First-principles data

PBEsol gives lithium incorporated on the tantalum sublattice ($\mathrm{Li_{Ta}}$) in AlTa$_{2}$C MAX phase (on 1 of 16 sublattice sites) (remark: doubtful) a substitution energy of 1.7 eV.

r2SCAN+rVV10 gives gallium incorporated on the zinc sublattice ($\mathrm{Ga_{Zn}}$) in Zn$_{2}$Sr (P6/mmm) (on 1 of 24 sublattice sites) a substitution energy of -0.5 eV.